{"formula": "tetragonal P4mm KNbO3(001) slab between two TiN(001) contacts held at the same potential", "case": "17 cation planes thick, ending in KO, rock-salt TiN strained to fit the film, started as one domain, polarity named as it started", "xc": "r2SCAN+rVV10", "remark": "not checked against measurements", "mean cation–anion relative polar displacement along the plane normal in the bulk [Å]": 0.14}
{"formula": "bare Pt(111)", "case": "Cl atom (in Cl3MoO; bonded to Mo, and to Pt of the surface; one of 2 alike) of the adsorbed product of the step MoOCl4 → MoOCl3* + Cl*, coverage 0.94 per nm²", "xc": "r2SCAN on r2SCAN+rVV10 geometries", "remark": "the program warned about the relaxation's electronic state; the product may have lower forms", "ground-state partial charge on Cl from Bader analysis [e]": -0.42, "Bader charge on core-ionised Cl, counting the hole's positive charge [e]": 0.03, "Bader electron gain ΔN of the adsorbate in response to core ionization (overestimates the transferred charge)": 0.66}